DFT results

wolframite-type MgWO4 in P2/c, Rh substituting for Mg, 1 in 4 by r²SCAN+rVV10 => substitutional energy 6.07 eV
Al3Ga4CuLa2 in P-4m2, neutral Al vacancy (V_Al) (5-fold site), 30-atom supercell by DFT-LDA (remark: doubtful: the average over energy may be far from the value at the Fermi level itself, and can even change the other way) => density of states within about 0.4 eV of the Fermi energy 0.293 states/eV per atom
perovskite lanthanum lutetium oxide, Y-for-Lu substitution (Y_Lu), 1/8 substitution by HSE => a 6.018 angstrom, lattice constant b 8.416 angstrom, c-axis length 5.819 angstrom, average of the 6 shortest interatomic distances from the doping site 2.248 angstrom, volume change per atom 0.433 %
SnIn3Ni2 in Pn-3m by DFT-LDA => ΔHf -0.10 eV atom⁻¹
K4AgCl5 in I4, (100) surface, 4.8 Å film by HSE => conduction band minimum below the vacuum level 1.68 eV
Pb2NaCsBr6 in R3, neutral Na interstitial (Na_i), 30-atom supercell by DD-PBE0 (remark: doubtful) => total magnetic moment per cell 0.500 μ_B, largest single-site spin moment (m_max) 0.069 μ_B
PtRu2Nb in P4/mmm, Ta-for-Nb substitution (Ta_Nb), 1/8 substitution by HSE => density of states within about 0.4 eV of the Fermi energy 0.504 states/eV per atom
CsLaPbF6 in P3, neutral F interstitial, 27-atom cell by MS-PBEl => calculated width of the largest electronic gap close to EF 4.341 eV, calculated gap between the highest occupied and lowest unoccupied levels 0.571 eV
SnNi2LaP in P4/nmm, (100) slab, 8.5 Å thin film by HSEsol => calculated energy band gap 0.00 eV
Al4Ag5 in I4/mmm, neutral Al vacancy (V_Al), 27-atom supercell by HSE => density of states within about 0.4 eV of the Fermi energy 0.270 states/eV per atom
HgZn3Se4 in P3m1 by N12 (remark: doubtful: the gap is so narrow that the bands may be inverted) => harmonic mean of the directional hole effective masses 0.151 m0
LaZr4Se8 in R-3m, W substituting for Zr (site 2 of 2), 1 in 16 by HSE (remark: doubtful: it includes the strain energy of another functional's geometry) => substitutional energy 4.12 eV